Simulation summary

With r2SCAN, we obtain for 6H-zinc monoselenide (213̄0) (top layer a half-occupied layer of ZnSe, then ZnSe, from the bulk band edges) an electron affinity χ of 4.1 eV. Measurements on ZnSe (F-43m) find an electron affinity of 4.09 eV (300 K).
Calculations on SrCuAs (101̄1) (P6₃/mmc) (top layer a half-occupied layer of Sr, then Cu, from the bulk band edges) with HSE06 yield an electron affinity χ of 1.7 eV.
With r2SCAN+rVV10, we obtain for Sn₅TeSe₄ (110) (I4) (top layer a half-occupied layer of SnTe, then SnSe, from the bulk band edges) an electron affinity χ of 4.0 eV.
With HSE06, we obtain for BaMg₂O₃ (001) (Immm) (top layer Mg, then O, from the bulk band edges) an electron affinity χ of 0.3 eV.
With r2SCAN+U, we obtain for FeAlF₆ (101̄4) (R3̄) (top layer F, then F and FeAlF₂, from the bulk band edges) an electron affinity χ of 7.8 eV.
Calculations on the (001) surface of BaCuScTe3 (Cmcm) (ending in half a plane of BaCuTe over Te, from the bulk band edges) with r2SCAN+rVV10 yield an electron affinity χ of 3.7 eV.
With HSE06, we obtain for barium hydroxide iodide (101) (Pnma) (top layer I, then H, from the bulk band edges) an electron affinity χ of 1.3 eV.
Calculations on gadolinium scandium oxide (101̄1) (P6₃/mmc) (top layer a half-occupied layer of Gd, then 2 O, from the bulk band edges) with r2SCAN yield an electron affinity χ of 1.2 eV.
With HSE06, we obtain for the (101) face of lenaite (silver iron disulfide) (top layer Ag, then S, from the bulk band edges) an electron affinity χ of 4.5 eV.
Calculations on C₁₃H₁₁CdCl₂NO₅ (001) (P2₁) (top layer H, then H and CN, from the bulk band edges) with HSE06 yield an electron affinity χ of 3.0 eV.
Calculations on BaMnSbF (101) (P4/nmm) (top layer Ba, then MnF, from the bulk band edges) with r2SCAN+rVV10 yield an electron affinity χ of 1.6 eV.
Calculations on Ca₃Al₂P₄ (101̄) (C2/c) (top layer Al, then CaP, from the bulk band edges) with r2SCAN yield an electron affinity χ of 2.5 eV.
Calculations on the (132) surface of Cd2ZnSe3 (Imm2) (ending in Se over Cd2ZnSe, from the bulk band edges) with HSE06 yield an electron affinity χ of 4.5 eV.
With r2SCAN+rVV10, we obtain for aluminium trichloride (010) (C2/m) (top layer 2 Cl, then Al, from the bulk band edges) an electron affinity χ of 3.5 eV.
With r2SCAN, we obtain for Cu₂Sc₂O₅ (100) (Pna2₁) (top layer O, then Cu, Sc and O, from the bulk band edges) an electron affinity χ of 4.4 eV.
Calculations on FeAl₂F₉ (101̄0) (P3̄m1) (top layer a half-occupied layer of F, then AlF, 2 F and FeF, from the bulk band edges) with r2SCAN+U yield an electron affinity χ of 7.2 eV.
With r2SCAN, we obtain for Ba₃InRu₂O₉ (101̄0) (P6₃/mmc) (top layer a half-occupied layer of Ba₂In₂, then O, from the bulk band edges) an electron affinity χ of 3.4 eV.
Calculations on β-moly disilicide (101̄0) (P6₂22) (top layer a half-occupied layer of Si, then Mo, from the bulk band edges) with r2SCAN yield an electron affinity χ of 4.1 eV.
With HSE06, we obtain for the (11-20) surface of In3AlO6 (R-3) (ending in half a plane of O over In and 2 O, from the bulk band edges) an electron affinity χ of 4.2 eV.
Calculations on the (100) surface of orthorhombic LaYO3 (Pnma) (ending in 2 O over LaO, from the bulk band edges) with HSE06 yield an electron affinity χ of 0.1 eV.
Calculations on C₁₈H₁₄CuN₈ (010) (P1̄) (top layer N, then C (out of CH), N, H, H, C, C, H (out of CH), C, C, CNH, H, C and C, from the bulk band edges) with r2SCAN+rVV10 yield an electron affinity χ of 4.3 eV.
With r2SCAN, we obtain for monoclinic yttrium sesquioxide (100) (top layer YO, then O, from the bulk band edges) an electron affinity χ of 0.1 eV. Experiment gives Y2O3 (Ia-3) an electron affinity of 1.84 eV.
With HSE06, we obtain for the (100) surface of Ba2BiScO6 (Fm-3m) (ending in Ba2O2 over BiScO4, from the bulk band edges) an electron affinity χ of 1.5 eV.
Calculations on Ca₂Fe₇O₁₁ (110) (C2/m) (top layer Ca, then FeO, from the bulk band edges) with r2SCAN yield an electron affinity χ of 2.9 eV.